Task: estimate the DFT (r2SCAN) result for ScZr2AgN (P4/mmm).
Answer: mean imaginary part of the interband dielectric function from 800 to 2500 nm 19

Task: estimate the DFT (r2SCAN) result for Ba2YAlO5 (P21/c).
Answer: average Bader volume of Ba 24.0 Å³, average Bader volume of Y 12.2 Å³, average Bader volume of Al 3.6 Å³ and average Bader volume of O 16.2 Å³

Task: estimate the DFT (r2SCAN) result for HfTi2Ni3PdAs4 (Pm).
Answer: closest Ni–As contact distance 2.33 Å, closest Pd–As contact distance 2.44 Å, closest Ti–As contact distance 2.51 Å and closest Hf–As contact distance 2.69 Å

Task: estimate the DFT (r2SCAN) result for AuP3 (Pmmn).
Answer: enthalpy of formation -0.01 eV atom⁻¹

Q: What does DFT (r2SCAN) give for ScTiGe (P-62m)?
A: The closest Ti–Ge contact distance is 2.64 Å and the closest Sc–Ge contact distance is 2.88 Å.

Q: What does r2SCAN + SOC give for K2ThI2Br4 (I4/mmm)?
A: The spin splitting ΔEVB is 0.00 meV, the coefficient α of the SOC-induced valence-band spin splitting is 0.00 eV Å, the SOC-induced conduction-band spin splitting is 0.00 meV and the conduction band spin splitting parameter αc is 0.00 eV Å.

Q: What does DFT (r2SCAN) give for alpha-Sm2S3?
A: The C44 is 40.5 GPa, the C55 is 43.3 GPa and the C66 is 46.7 GPa.

Q: What does hybrid DFT (HSE06) give for CaSeO4 (Cmce)?
A: The theoretical VBM–CBM gap is 5.88 eV.

Q: What does r2SCAN+rVV10 give for Sn2TeSe3 (Pm)?
A: The average Bader charge of Sn is 1.24 e, the average Bader charge of Te is -0.40 e and the average Bader charge of Se is -0.69 e.

Task: estimate the DFT (r2SCAN) result for C4H7N3O4S (P21/c).
Answer: r2SCAN Eg w/o SOC 3.20 eV

Q: What does DFT (r2SCAN) give for Ca2GaN (Cmcm)?
A: The electric field gradient (EFG) Vzz at gallium nuclei is 9.59 ×10²¹ V/m², the Ga-site field-gradient asymmetry parameter is 0.53, the size of the Ga NMR quadrupolar coupling CQ is 39.6 MHz, the highest Ga NQR frequency is 20.7 MHz, the electric field gradient (EFG) Vzz at nitrogen nuclei is -0.81 ×10²¹ V/m² and the N-site field-gradient asymmetry parameter is 0.17.

Q: What does DFT (r2SCAN) give for Yb2CuGe6 (Amm2)?
A: The per-atom electron population of the occupied Yb(5d) states is 2.1, the occupied Yb 5d band center relative to the Fermi level is -3.96 eV, the per-atom electron population of the occupied Yb(4f) states is 13.7, the occupied Yb 4f band center relative to the Fermi level is -0.35 eV, the per-atom electron population of the occupied Cu(3d) states is 9.7 and the occupied Cu 3d band center relative to the Fermi level is -4.15 eV.